Simulation summary

LaLuP₂ (R3̄m) by r2SCAN → mass per unit volume 6.401 g/cm^3, average nearest-neighbor distance 2.863 Å, a 4.103 Å, lattice parameter c 20.06 Å, average of the 6 shortest interatomic distances from the Lu site 2.824 Å
CdZnAsH (R3̄m) by r2SCAN → mass per unit volume 6.338 g/cm^3, average nearest-neighbor distance 2.123 Å, a 4.150 Å, lattice parameter c 26.73 Å, average of the 6 shortest interatomic distances from the Cd site 2.672 Å
Ta₆TiV₃Ag₂ (I4mm) by r2SCAN → mass per unit volume 12.49 g/cm^3, average nearest-neighbor distance 2.739 Å, a 4.502 Å, lattice parameter c 19.71 Å, average distance from the Ta site to its first coordination shell 2.939 Å
NiCo₆Ge (P6̄m2) by PBEsol → mass per unit volume 9.445 g/cm^3, average nearest-neighbor distance 2.455 Å, a 4.956 Å, lattice parameter c 4.008 Å, average of the 12 shortest interatomic distances from the Ni site 2.468 Å
Ba₂ScC₄ (I4/mmm) by r2SCAN → mass per unit volume 4.340 g/cm^3, average nearest-neighbor distance 2.424 Å, a 4.351 Å, lattice parameter c 14.86 Å, average distance from the C site to its first coordination shell 2.171 Å